Simulation summary

According to r2SCAN, Zn4Ag8Sc (I4/mmm, No. 139) has a real part of the dielectric constant at a wavelength of 633 nm of -15 and an ε_2 at 633 nm of 14.

According to r2SCAN, cobalt disilicide (CoSi2) (Cmce, No. 64) has an electronic DOS at the Fermi energy of 0.22 per eV per atom.

At the r2SCAN level, Zn2Pd2Ca (I4/mmm, No. 139) shows a formation energy of -0.6 eV/atom.

According to r2SCAN, InMg2Y8 (C2/m, No. 12) has a magnetic Curie temperature of 12 K, a magnetic ordering temperature in the mean-field approximation of 17 K, a Curie-Weiss temperature θ_CW of 13 K and a magnon bandwidth W of 238 meV.

At the r2SCAN level, Cu2Hf4S (C2/m, No. 12) shows an unscreened free-electron (Drude) plasma energy of 3.30 eV, a minimum Drude plasma frequency over polarization directions of 2.59 eV, a lowest plasmon energy ħω_pl of 17.89 eV, a −ε′/ε″ (633 nm) of 0.05, a solar absorptance α_s (opaque) of 45 % and a T_lum (film thickness 10 nm) of 31 %.

According to r2SCAN, Sn2Ni2Ba2N (C2/m, No. 12) has a shear modulus of 22.5 GPa, a Young's modulus of 58.2 GPa, a Poisson's ratio (μ) of 0.30, a calculated density of 6.24 g/cm³, a bulk modulus −V(∂P/∂V) of 44.6 GPa and an elastic anisotropy (universal index) of 0.73.

According to r2SCAN, CsCl-type rubidium fluoride has a formation energy of -2.8 eV/atom. As measured, RbF (Fm-3m) has a formation enthalpy of -2.866 eV/atom (298 K).

According to r2SCAN, Cu15Mn2La2 (R-3m, No. 166) has a total magnetic moment per atom of 0.0 μ_B/atom.

At the r2SCAN level, IrRuS4 (P21/c, No. 14) shows a Ru 4d electron count per atom (filled states) of 7.0, a centroid of the occupied Ru 4d PDOS (E_F = 0) of -3.59 eV, an Ir 5d electron count per atom (filled states) of 7.5, a centroid of the occupied Ir 5d PDOS (E_F = 0) of -4.58 eV, a S 3p electron count per atom (filled states) of 4.2 and a centroid of the occupied S 3p PDOS (E_F = 0) of -5.82 eV.

At the r2SCAN+rVV10 shifted to the HSE06 gap level, C24H34O14 (P-1, No. 2) shows a refractive index at 589 nm for light polarized at 18° to a of 1.53, a n(589 nm) at 43° from c of 1.70 and a refractive index at 589 nm in a direction 42° from the b axis of 1.72.

According to r2SCAN+U+rVV10, NiFr2Cl5 (P4/mmm, No. 123) has a spacing between the uppermost valence band and the next one of like spin of 0.00 eV.

At the r2SCAN level, Ga10NiLa2 (I4/mmm, No. 139) shows an avg. Bader vol. (La) of 22.9 Å3, an avg. Bader vol. (Ni) of 14.8 Å3 and an avg. Bader vol. (Ga) of 18.5 Å3.